Simulation summary

* Aurivillius-phase SrBi2Ta2O9 (Cmc21), Sb on Ta's site: DD-RSH-CAM (remark: this charge state isn't settled) r_min(Sb–O), charge state q = +2 1.87 Å, off-center displacement of Sb (charge state +2) 0.27 Å, r_min(Sb–O), charge state q = 0 1.91 Å, off-center displacement of Sb (charge state 0) 0.05 Å, r_min(Sb–O), charge state q = -2 2.00 Å, off-center displacement of Sb (charge state -2) 0.18 Å